First-principles data

r2SCAN run on CaTaF7 (P2_1/m) finished: V_zz(Ca) = -0.91 ×10²¹ V/m², asymmetry parameter of the electric field gradient at Ca = 0.13, size of the Ca NMR quadrupolar coupling C_Q = 0.899 MHz, highest-frequency Ca NQR line = 0.192 MHz, V_zz(Ta) = -8.09 ×10²¹ V/m², asymmetry parameter of the electric field gradient at Ta = 0.17